First-principles data

r²SCAN predicts that tetragonal Ti5Ni3 in P4/mmm has a density of 6.055 g/cm³, a mean distance to the nearest neighbour of 2.596 Å, a lattice constant a of 2.977 Å, a lattice constant c of 12.86 Å and a mean distance from the Ni site to its 8 nearest neighbours of 2.604 Å.
GGA-PBEsol predicts that NdNi4In in F-43m has a density of 9.595 g/cm³, a mean distance to the nearest neighbour of 2.599 Å, a lattice constant a of 6.992 Å and a mean distance from the Nd site to its 16 nearest neighbours of 2.933 Å. When it is measured, a = 7.118 Å (MgCu4Sn type).
r²SCAN predicts that orthorhombic HfMo3C4 in Cmmm has a density of 9.887 g/cm³, a mean distance to the nearest neighbour of 2.192 Å, a lattice constant a of 6.249 Å, a lattice constant b of 8.834 Å, a lattice constant c of 3.130 Å and a mean distance from the Mo site to its 6 nearest neighbours of 2.200 Å.
r²SCAN predicts that Ba2Zn4AlGaIn2 in Amm2 has a density of 5.971 g/cm³, a mean distance to the nearest neighbour of 2.814 Å, a lattice constant a of 6.516 Å, a lattice constant b of 6.576 Å, a lattice constant c of 11.20 Å and a mean distance from the In site to its 5 nearest neighbours of 2.785 Å.
r²SCAN gives ZnSiSbAs in I212121 a density of 4.938 g/cm³, a mean distance to the nearest neighbour of 2.466 Å, a lattice constant a of 5.809 Å, a lattice constant b of 5.863 Å, a lattice constant c of 11.46 Å and a mean distance from As to its 4 nearest neighbours of 2.450 Å.
r²SCAN predicts that RbNaZnSe2 in I-4m2 has a density of 4.081 g/cm³, a mean distance to the nearest neighbour of 2.857 Å, a lattice constant a of 4.347 Å, a lattice constant c of 14.29 Å and a mean distance from the Zn site to its 4 nearest neighbours of 2.645 Å.
r2SCAN+D3(BJ) predicts that MgPt3Se8 in R-3m has a density of 7.875 g/cm³, a mean distance to the nearest neighbour of 2.519 Å, a lattice constant a of 7.458 Å, a lattice constant c of 16.30 Å and a mean distance from the Se site to its 3 nearest neighbours of 2.543 Å.
r²SCAN predicts that tetragonal LaLi4Ag2 in I4/mmm has a density of 4.687 g/cm³, a mean distance to the nearest neighbour of 2.742 Å, a lattice constant a of 6.888 Å, a lattice constant c of 5.710 Å and a mean distance from the Li site to its 9 nearest neighbours of 2.884 Å.
HSE06+D3 gives orthorhombic CuNCO in Cmcm a density of 3.323 g/cm³, a mean distance to the nearest neighbour of 1.381 Å, a lattice constant b of 10.08 Å, a lattice constant c of 5.115 Å and a mean distance from Cu to its 2 nearest neighbours of 1.950 Å.
r²SCAN gives TiGeSi in P4/mmm a density of 5.448 g/cm³, a mean distance to the nearest neighbour of 2.677 Å, a lattice constant a of 3.274 Å, a lattice constant c of 8.451 Å and a mean distance from the Ti site to its 10 nearest neighbours of 2.733 Å.
rVV10 gives monoclinic SeF4 in P21 (at p = 2 GPa) a density of 3.648 g/cm³, a mean distance to the nearest neighbour of 1.813 Å, a shortest distance from Se to its first shell of neighbours of 1.743 Å and a longest distance from Se to its first shell of neighbours of 1.929 Å.
GGA-PBEsol gives rhombohedral Sn4CdSTe4 in R3m a density of 6.564 g/cm³, a mean distance to the nearest neighbour of 3.022 Å, a lattice constant a of 4.355 Å, a lattice constant c of 52.21 Å and a mean distance from the Sn site to its 6 nearest neighbours of 3.073 Å.
r²SCAN gives tetragonal CuAg2In in I4/mmm a density of 9.693 g/cm³, a mean distance to the nearest neighbour of 2.852 Å, a lattice constant a of 4.033 Å, a lattice constant c of 8.300 Å and a mean distance from the Cu site to its 12 nearest neighbours of 2.880 Å.
r²SCAN gives rhombohedral Lu4SiGe3O14 in R-3m a density of 8.411 g/cm³, a mean distance to the nearest neighbour of 1.925 Å, a lattice constant a of 6.888 Å, a lattice constant c of 16.86 Å and a mean distance from the Lu site to its first shell of neighbours of 2.322 Å.
GGA-PBEsol gives trigonal CaEu3Sn8 in P-3m1 a density of 6.802 g/cm³, a mean distance to the nearest neighbour of 3.002 Å, a lattice constant a of 9.129 Å, a lattice constant c of 4.890 Å, a mean distance from Ca to its 6 nearest neighbours of 3.189 Å and a mean distance from Eu to its 6 nearest neighbours of 3.220 Å.
r²SCAN predicts that orthorhombic Ta4PdPt5 in Amm2 has a density of 18.77 g/cm³, a mean distance to the nearest neighbour of 2.775 Å, a lattice constant a of 3.976 Å, a lattice constant b of 3.991 Å, a lattice constant c of 20.13 Å and a mean distance from Pd to its 12 nearest neighbours of 2.832 Å.
r²SCAN gives monoclinic Hg3ZnS3Te in Pm a density of 6.977 g/cm³, a mean distance to the nearest neighbour of 2.486 Å, a lattice constant a of 6.889 Å, a lattice constant b of 4.237 Å, a lattice constant c of 7.265 Å and a β of the conventional cell of 90.68 °.
r²SCAN predicts that cubic Ti3PbB in Pm-3m has a density of 7.369 g/cm³, a mean distance to the nearest neighbour of 2.347 Å, a lattice constant a of 4.335 Å and a mean distance from the Pb site to its 12 nearest neighbours of 3.066 Å.
r²SCAN gives monoclinic Ba4NaCuO6 in C2/m a density of 5.737 g/cm³, a mean distance to the nearest neighbour of 2.216 Å, a lattice constant a of 5.588 Å, a lattice constant b of 13.64 Å, a lattice constant c of 5.590 Å and a β of the conventional cell of 96.13 °.
r²SCAN gives CoNiGaHg in Pmmm a density of 11.97 g/cm³, a mean distance to the nearest neighbour of 2.594 Å, a mean distance from Ga to its 8 nearest neighbours of 2.611 Å and a mean distance from Hg to its 8 nearest neighbours of 2.611 Å.
r²SCAN predicts that ZnSiPSb in Cc has a density of 4.488 g/cm³, a mean distance to the nearest neighbour of 2.373 Å, a lattice constant a of 8.096 Å, a lattice constant b of 8.101 Å, a lattice constant c of 6.800 Å and a β of the conventional cell of 125.2 °.
r²SCAN gives triclinic Na3LuBrCl5 in P1 a density of 3.121 g/cm³, a mean distance to the nearest neighbour of 2.657 Å, a lattice constant a of 7.015 Å, a lattice constant b of 7.063 Å, a lattice constant c of 7.316 Å and a mean distance from the Na site to its first shell of neighbours of 2.905 Å.
r²SCAN gives Sn2PbSi5 in Cm a density of 4.726 g/cm³, a mean distance to the nearest neighbour of 2.455 Å, a lattice constant a of 13.85 Å, a lattice constant b of 4.167 Å, a lattice constant c of 7.222 Å and a β of the conventional cell of 99.46 °.
r²SCAN gives tetragonal LiCaSb in P4/nmm a density of 3.715 g/cm³, a mean distance to the nearest neighbour of 2.967 Å, a lattice constant a of 4.531 Å, a lattice constant c of 7.348 Å and a mean distance from the Ca site to its 10 nearest neighbours of 3.364 Å.